Simulation summary

Q: What does AM05 give for BaPb₂Te₃ [P3̄m1, No. 164] (+1% biaxial strain parallel to (0001))?
A: The CBM effective mass is 0.18 m_e.

Experiment gives CdAs2 (I4122) an electron mass of 0.2 m_e.
Q: What does r2SCAN give for CdAs₂ [I4₁22, No. 98] (remark: doubtful)?
A: The CBM effective mass is 0.22 m_e.